With r²SCAN, we obtain for a Zn atom (neighbours O at 1.88, 2.04, 2.18 and 2.21 Å; H at 1.93 Å; nearest metal Ga at 2.85 Å; 1.93 Å from the defect) at an O vacancy holding one H (charge +1; as H on metal; the missing O was bonded to 2 In and 2 Zn; nearest metals Zn at 2.0 Å, In at 2.2 Å, In at 2.2 Å, Zn at 2.5 Å and Zn at 3.5 Å) in amorphous In-Ga-Zn oxide (In:Ga:Zn = 2:1:1) (remark: such values missed their lab check; a learned potential made the glass; the sign means little, as η is near 1) a zinc-67 quadrupolar coupling C_Q of -32.1 MHz and a quadrupole asymmetry parameter η of 0.90. Calculations on a Zn atom (neighbours O at 1.91, 1.99 and 2.06 Å; H at 1.69 Å; nearest metal Zn at 2.89 Å; 1.69 Å from the defect) at an O vacancy holding one H (charge +1; as H on metal; the missing O was bonded to 1 In and 3 Zn; nearest metals Zn at 1.7 Å, Zn at 1.9 Å, In at 2.2 Å, Zn at 2.5 Å and Ga at 3.6 Å) in amorphous In-Ga-Zn oxide (In:Ga:Zn = 1:1:4) with HSE06 on r2SCAN geometries (remark: such values missed their lab check; a learned potential made the glass) yield a zinc-67 quadrupolar coupling C_Q of 35.6 MHz and a quadrupole asymmetry parameter η of 0.30. Calculations on a Zn atom (bonded to 4 O; 3.27 Å from the defect) at interstitial H (charge -1; as H on metal; nearest metals Zn at 1.6 Å, Zn at 1.7 Å, Zn at 2.9 Å, In at 2.9 Å and Ga at 3.0 Å) in amorphous phase of In-Ga-Zn-O with 5:1:3 cation stoichiometry with HSE06 on r2SCAN geometries (remark: such values missed their lab check; a learned potential made the glass; usually not the lowest form at this charge) yield a zinc-67 quadrupolar coupling C_Q of 27.6 MHz. With r²SCAN, we obtain for a Zn atom (bonded to 4 O; 3.30 Å from the defect) at an O vacancy (charge +2; the missing O was bonded to 1 Ga and 2 Zn; nearest metals Ga at 1.8 Å, Zn at 2.6 Å, Zn at 3.0 Å, Zn at 3.3 Å and Zn at 3.5 Å) in amorphous In-Ga-Zn oxide (In:Ga:Zn = 1:3:6) (remark: such values missed their lab check; a learned potential made the glass; includes a lasting rearrangement of the glass) a zinc-67 quadrupolar coupling C_Q of 18.9 MHz and a quadrupole asymmetry parameter η of 0.13. Calculations on a Zn atom (bonded to 5 O; 3.01 Å from the defect) at interstitial H (charge -1; as H on metal; nearest metals Zn at 1.8 Å, In at 2.0 Å, In at 2.4 Å, Ga at 2.7 Å and Ga at 2.7 Å) in a-InGaZnO4 (cooling rate 3 K/ps) with HSE06 on r2SCAN geometries (remark: such values missed their lab check; a learned potential made the glass; usually not the lowest form at this charge) yield a zinc-67 quadrupolar coupling C_Q of -13.9 MHz. With r²SCAN, we obtain for a Zn atom (bonded to 4 O; 3.92 Å from the defect) at an O vacancy (charge +2; the missing O was bonded to 4 Zn; nearest metals Zn at 1.9 Å, Zn at 2.3 Å, Zn at 2.3 Å, Zn at 2.6 Å and Zn at 3.1 Å) in amorphous In-Zn oxide (In:Zn = 1:5) (remark: such values missed their lab check; a learned potential made the glass; the sign means little, as η is near 1) a zinc-67 quadrupolar coupling C_Q of -18.6 MHz and a quadrupole asymmetry parameter η of 0.97. Calculations on a Zn atom (bonded to 4 O at 1.91 to 1.98 Å) in amorphous indium-zinc oxide (2:1 In:Zn) (defect-free, quenched sample 2) with r²SCAN (remark: such values missed their lab check; a learned potential made the glass) yield a zinc-67 quadrupolar coupling C_Q of 12.8 MHz and a quadrupole asymmetry parameter η of 0.89. With r²SCAN, we obtain for a Zn atom (bonded to 5 O; to 4 O without the defect; 3.73 Å from the defect) at interstitial H (charge -1; as H on metal; nearest metals Ga at 1.7 Å, Zn at 1.7 Å, Ga at 2.5 Å, Zn at 2.7 Å and Ga at 3.0 Å) in amorphous phase of In-Ga-Zn-O with 1:2:1 cation stoichiometry (remark: such values missed their lab check; a learned potential made the glass; usually not the lowest form at this charge; includes a lasting rearrangement of the glass) a zinc-67 quadrupolar coupling C_Q of 24.1 MHz and a quadrupole asymmetry parameter η of 0.60. Calculations on a Zn atom (bonded to 4 O; 3.84 Å from the defect) at an O vacancy (charge 0; the missing O was bonded to 2 In and 2 Zn; nearest metals Zn at 1.5 Å, In at 1.9 Å, In at 2.4 Å, Zn at 2.6 Å and Zn at 3.0 Å) in amorphous In-Zn oxide (In:Zn = 1:3) with r²SCAN (remark: such values missed their lab check; a learned potential made the glass; it may ionize in a larger cell; includes a lasting rearrangement of the glass) yield a zinc-67 quadrupolar coupling C_Q of 19.5 MHz and a quadrupole asymmetry parameter η of 0.54. Calculations on a Zn atom (bonded to 4 O; 3.25 Å from the defect) at interstitial H (charge -1; as H on metal; nearest metals Zn at 1.7 Å, Zn at 1.7 Å, Zn at 2.8 Å, Ga at 2.8 Å and Zn at 3.1 Å) in amorphous gallium-zinc oxide (1:2 Ga:Zn) with LAK on r2SCAN geometries (remark: such values missed their lab check; a learned potential made the glass; usually not the lowest form at this charge) yield a zinc-67 quadrupolar coupling C_Q of 26.3 MHz. With LAK on r2SCAN geometries, we obtain for a Zn atom (bonded to 4 O at 1.99 to 2.04 Å) in amorphous In-Ga-Zn oxide (In:Ga:Zn = 1:1:2) (defect-free, quenched sample 3) (remark: such values missed their lab check; a learned potential made the glass) a zinc-67 quadrupolar coupling C_Q of 25.0 MHz. With LAK on r2SCAN geometries, we obtain for a Zn atom (neighbours O at 1.92, 1.97, 2.03 and 2.44 Å; nearest metal Zn at 2.84 Å; 3.95 Å from the defect) at an O vacancy (charge +2; the missing O was bonded to 3 In and 1 Ga; nearest metals Ga at 1.6 Å, In at 2.1 Å, In at 2.5 Å, In at 2.8 Å and In at 3.3 Å) in amorphous phase of In-Ga-Zn-O with 4:1:1 cation stoichiometry (remark: such values missed their lab check; a learned potential made the glass) a zinc-67 quadrupolar coupling C_Q of 37.6 MHz and a quadrupole asymmetry parameter η of 0.18. Calculations on a Zn atom (bonded to 4 O; 3.43 Å from the defect) at an O vacancy holding two H (charge +2; as one H on metal and a hydroxyl; the missing O was bonded to 2 In and 1 Zn; nearest metals In at 1.9 Å, Zn at 2.3 Å, In at 2.6 Å, Ga at 2.9 Å and Ga at 3.3 Å) in amorphous phase of In-Ga-Zn-O with 3:2:1 cation stoichiometry with r²SCAN (remark: such values missed their lab check; a learned potential made the glass) yield a zinc-67 quadrupolar coupling C_Q of 29.4 MHz and a quadrupole asymmetry parameter η of 0.60. Calculations on a Zn atom (bonded to 4 O at 1.92 to 2.05 Å) in amorphous phase of In-Ga-Zn-O with 2:2:1 cation stoichiometry (defect-free, quenched sample 7) with HSE06 on r2SCAN geometries (remark: such values missed their lab check; a learned potential made the glass; the sign means little, as η is near 1) yield a zinc-67 quadrupolar coupling C_Q of -22.6 MHz. Calculations on a Zn atom (bonded to 4 O; 3.99 Å from the defect) at interstitial H (charge +1; as a hydroxyl; nearest metals Zn at 2.2 Å, Zn at 2.6 Å, In at 2.6 Å, In at 2.7 Å and In at 2.8 Å) in amorphous phase of In-Ga-Zn-O with 4:2:3 cation stoichiometry with r²SCAN (remark: such values missed their lab check; a learned potential made the glass) yield a zinc-67 quadrupolar coupling C_Q of -18.0 MHz and a quadrupole asymmetry parameter η of 0.89. Calculations on a Zn atom (neighbours O at 1.89, 1.95, 1.95 and 2.11 Å; nearest metal Zn at 2.81 Å; 2.24 Å from the defect) at an O vacancy (charge +2; the missing O was bonded to 1 Ga and 3 Zn; nearest metals Ga at 2.1 Å, Zn at 2.2 Å, Zn at 2.2 Å, Zn at 2.2 Å and Ga at 3.0 Å) in amorphous gallium-zinc oxide (1:1 Ga:Zn) with r²SCAN (remark: such values missed their lab check; a learned potential made the glass; includes a lasting rearrangement of the glass) yield a zinc-67 quadrupolar coupling C_Q of 28.3 MHz and a quadrupole asymmetry parameter η of 0.45. With LAK on r2SCAN geometries, we obtain for a Zn atom (bonded to 4 O; 3.64 Å from the defect) at an O vacancy (charge +2; the missing O was bonded to 1 In, 1 Ga and 2 Zn; nearest metals Zn at 2.0 Å, Zn at 2.3 Å, In at 2.6 Å, Ga at 2.6 Å and In at 3.3 Å) in amorphous In-Ga-Zn oxide (In:Ga:Zn = 3:1:2) (remark: such values missed their lab check; a learned potential made the glass) a zinc-67 quadrupolar coupling C_Q of -6.1 MHz. Calculations on a Zn atom (bonded to 4 O; 2.51 Å from the defect) at an O vacancy holding two H (charge +2; as one H on metal and a hydroxyl; the missing O was bonded to 2 In and 2 Zn; nearest metals Zn at 1.9 Å, In at 2.0 Å, In at 2.3 Å, Zn at 3.0 Å and Zn at 3.5 Å) in amorphous indium-zinc oxide (1:2 In:Zn) with r²SCAN (remark: such values missed their lab check; a learned potential made the glass) yield a zinc-67 quadrupolar coupling C_Q of -22.5 MHz and a quadrupole asymmetry parameter η of 0.41. Calculations on a Zn atom (bonded to 4 O; 2.97 Å from the defect) at interstitial H (charge -1; as a hydroxyl; nearest metals In at 2.6 Å, In at 2.6 Å, Zn at 2.7 Å, Zn at 2.8 Å and Zn at 3.0 Å) in amorphous phase of In-Ga-Zn-O with 2:1:2 cation stoichiometry with r²SCAN (remark: such values missed their lab check; a learned potential made the glass; it may ionize in a larger cell; metals trap two of the electrons, and in HSE06 such forms are almost never as stable as charge +1; includes a lasting rearrangement of the glass) yield a zinc-67 quadrupolar coupling C_Q of -21.5 MHz and a quadrupole asymmetry parameter η of 0.52. Calculations on a Zn atom (bonded to 4 O; 3.47 Å from the defect) at interstitial H (charge -1; as a hydroxyl; nearest metals Zn at 2.4 Å, Zn at 2.6 Å, Zn at 2.7 Å, Zn at 2.7 Å and Zn at 2.9 Å) in amorphous indium-zinc oxide (1:1 In:Zn) with HSE06 on r2SCAN geometries (remark: such values missed their lab check; a learned potential made the glass; it may ionize in a larger cell; metals trap two of the electrons, and in HSE06 such forms are almost never as stable as charge +1; includes a lasting rearrangement of the glass) yield a zinc-67 quadrupolar coupling C_Q of -32.9 MHz. Calculations on a Zn atom (bonded to 4 O; to 5 O without the defect; 3.99 Å from the defect) at an O vacancy (charge +2; the missing O was bonded to 4 Zn; nearest metals Zn at 1.9 Å, Zn at 2.4 Å, Zn at 2.7 Å, Zn at 2.8 Å and Ga at 3.1 Å) in amorphous gallium-zinc oxide (1:5 Ga:Zn) with HSE06 on r2SCAN geometries (remark: such values missed their lab check; a learned potential made the glass; includes a lasting rearrangement of the glass; the sign means little, as η is near 1) yield a zinc-67 quadrupolar coupling C_Q of 21.0 MHz. With HSE06 on r2SCAN geometries, we obtain for a Zn atom (bonded to 5 O; to 4 O without the defect; 3.80 Å from the defect) at an O vacancy holding one H (charge -1; as H on metal; the missing O was bonded to 2 In and 2 Zn; nearest metals In at 1.6 Å, In at 1.9 Å, In at 2.5 Å, Zn at 2.5 Å and Zn at 2.8 Å) in amorphous phase of In-Ga-Zn-O with 5:1:6 cation stoichiometry (remark: such values missed their lab check; a learned potential made the glass; it may ionize in a larger cell; metals trap two of the electrons, and in HSE06 such forms are almost never as stable as charge +1; includes a lasting rearrangement of the glass) a zinc-67 quadrupolar coupling C_Q of -23.0 MHz. With r²SCAN, we obtain for a Zn atom (bonded to 4 O; 3.35 Å from the defect) at interstitial H (charge -1; as a hydroxyl; nearest metals Zn at 2.6 Å, In at 2.6 Å, In at 2.7 Å, Ga at 3.0 Å and Ga at 3.1 Å) in amorphous phase of In-Ga-Zn-O with 1:3:2 cation stoichiometry (remark: such values missed their lab check; a learned potential made the glass; metals trap two of the electrons, and in HSE06 such forms are almost never as stable as charge +1) a zinc-67 quadrupolar coupling C_Q of 25.0 MHz and a quadrupole asymmetry parameter η of 0.26.